First-principles data

- Zr6PdC4 (Cmcm, orthorhombic): r2SCAN Drude plasma frequency 2.66 eV, rms electron group velocity at EF 3.53 ×10⁵ m/s, resistivity–mean free path product (ρλ) 26.9 ×10⁻¹⁶ Ω m², ωp,min 1.60 eV, max. plasma freq. 3.48 eV, best-axis ρλ 16.1 ×10⁻¹⁶ Ω m²
- UO2(SeO4) (P2_1/c, monoclinic): r2SCAN electron effective mass at 2° from the normal to the bc plane 24 m₀, electron effective mass at 2° from the c axis 46 m₀
- Pt4CuGa (C2/m, monoclinic): r2SCAN formation energy -0.4 eV per atom
- Ag3NiCl6 (R-3, rhombohedral): r²SCAN+U Drude plasma frequency 0.61 eV, rms electron group velocity at EF 0.99 ×10⁵ m/s, resistivity–mean free path product (ρλ) 140 ×10⁻¹⁶ Ω m², ωp,min 0.50 eV, max. plasma freq. 0.65 eV, best-axis ρλ 125 ×10⁻¹⁶ Ω m²
- CaPdAu2 (P4/mmm, tetragonal): r2SCAN N(EF) with SOC 0.21 per eV per atom
- C14H10F2N2O2 (P21/c): HSE06 calculated minimum direct band gap 3.78 eV, calculated SOC-corrected band gap 3.78 eV
- Nb5V5Si6 (Pm, monoclinic): r2SCAN formation energy -0.7 eV per atom
- C26H22Cu3N8O10 (P-1, triclinic): r²SCAN+rVV10 shifted to the HSE06 gap refractive index n for 589 nm light polarised at 9° to the c axis 1.83, refractive index at 589 nm in a direction 43° from the a axis 1.98, principal refractive index at 589 nm (48° from b) 2.22